First-principles data

formula; space group; method; remark; enthalpy of mixing ΔH_mix from the Amm2 end members Cs₂Pb₂Cl₃Br₃ and Cs₂Sn₂Cl₃Br₃ [meV atom⁻¹]
Cs2SnPbCl3Br3; Pm; LDA; doubtful: it includes the strain energy of another functional's geometry; -0.030